Calculated properties

ωB97M-V/SMD//B3LYP-D4 with no outer waters run on [Cd(HO₂)₃(H₂O)₂]⁻(aq), distorted trigonal bipyramidal, singlet, ligand bound by 3 O, protonated at O ×3; ligand, in any protonation state: peroxide finished: lowest Wiberg bond order from Cd to the ligand's O = 0.17, highest Wiberg bond order from Cd to the ligand's O = 0.19, lowest Wiberg bond order from Cd to water = 0.07, highest Wiberg bond order from Cd to water = 0.08